Simulation summary

tetragonal CaLiBi (I4/mmm)
functional: OFR2
DOS within ~0.2 eV of E_F: 0.257 states/eV per atom

monoclinic AlGa3N3Sb (Cm)
functional: hybrid DFT (HSE06)
DOS within ~0.2 eV of E_F: 0.145 states/eV per atom

tetragonal HfTiAuCu (P4mm)
functional: DFT (LDA)
DOS within ~0.2 eV of E_F: 0.535 states/eV per atom
Fermi-surface average of v_F: 4.311 10⁵ m/s

tetragonal TiRh2Li (P4/mmm)
functional: MS-PBEl
DOS within ~0.2 eV of E_F: 0.401 states/eV per atom
Fermi-surface average of v_F: 5.916 10⁵ m/s